Crystal	Symmetry	Case	Functional	Remark	Result	measured
tetragonal YAu2Al2	I4/mmm	-	MS-B86bl	-	density of states N(E) averaged over approximately EF ± 0.2 eV 0.472 states/eV per atom	-
B6Sb5P	P31m	-	HSE06 hybrid DFT	-	computed minimum direct band gap 1.669 eV	-
La2CF2	P-3m1	-	rVV10	-	ΔEf -2.43 eV/atom	-
monoclinic Mg8SeSTe6	Pm	-	r²SCAN+D3(BJ)	-	volume 30.6 Å3/atom	-
orthorhombic BaSrCdSb2	Cmc21	-	rev-vdW-DF2	doubtful: it includes the strain energy of another functional's geometry	ΔEf -0.91 eV/atom	-
Fr2MoOI5	I4mm	-4.5% uniaxial strain along [110]	DFT (PBEsol)	not the ground state	volume 40.4 Å3/atom	-
B8 AlP	-	at 2 GPa	HSE06 hybrid DFT	-	computed VBM–CBM gap 0.00 eV	AlP (F-43m) at ambient pressure: band gap 2.43 eV
La2CoGa	R3m	-	DFT-LDA	-	volume 23.4 Å3/atom	-
rhombohedral Ca2Rh3Mg	R-3m	-	r2SCAN meta-GGA	-	volume 18.5 Å3/atom	-
hexagonal MgP	P-62m	-	DFT-LDA	-	density of states N(E) averaged over approximately EF ± 0.4 eV 0.206 states/eV per atom	-
tetragonal Cu2InBTe4	I-4	-	DFT (PBEsol)	doubtful	low-frequency dielectric constant 14.9	-
tetragonal Ti3RuZn4	P4/mmm	-	DFT (PBEsol)	-	volume 14.7 Å3/atom	-
LiCu3	R-3m	-	HISS	-	volume 12.2 Å3/atom	-
monoclinic Ba6Bi3IBr2	C2/m	-	AM05	-	hole eff. mass (directional harmonic avg.) 0.471 m_0	-
Mg6RhAg	I4/mmm	-	DFT (PBEsol)	without LO-TO splitting	highest-frequency Γ mode without LO–TO splitting 267 1/cm	-
hexagonal TiMoCAs	P63mc	-	PET-MAD-S 1.6 (machine-learned potential)	-	volume 13.2 Å3/atom	-
tetragonal Ag2HgGeS4	I-42m	-1% biaxial strain in the (001) plane	HSE06 hybrid DFT	-	lattice strain perpendicular to the (001) planes 1.287 %	-
Ca2ZrSnN4	P2/m	at 2 GPa	HSE06 hybrid DFT	-	computed minimum direct band gap 2.247 eV	-
Sr3BAsO3	P63/mmc	-	DFT (PBEsol)	-	G_Hill 39.61 GPa; Young's modulus (Voigt–Reuss–Hill average) 97.01 GPa; elastic stiffness coefficient c11 139.0 GPa; elastic stiffness coefficient c12 37.02 GPa; elastic stiffness coefficient c13 28.55 GPa	-
monoclinic Ba3Sr2CaF6	C2/m	-	SevenNet-l3i5 (machine-learned potential)	doubtful: it relaxed to a cell whose proportions differ from the given one's by over 8%	θD from elastic constants 183.8 K	-
tetragonal ZrMoSi6	P4/mmm	-	HSE06 hybrid DFT	-	computed VBM–CBM gap 0.00 eV	-
trigonal SrZnCdF6	P312	-1% biaxial strain in the (0001) plane	AM05	-	volume 15.5 Å3/atom	-
Be2Zn3SSe4	R3m	-	AK13	-	computed minimum direct band gap 3.345 eV	-
tetragonal Na2Li2SSe	P4mm	-	PET-OMat-S (machine-learned potential)	-	elastic stiffness coefficient c44 22.74 GPa; Poisson's ratio (Voigt–Reuss–Hill average) 0.215; isotropic aggregate VP 5.014 km s⁻¹; isotropic aggregate VS 3.022 km s⁻¹; θD from elastic constants 372.5 K	-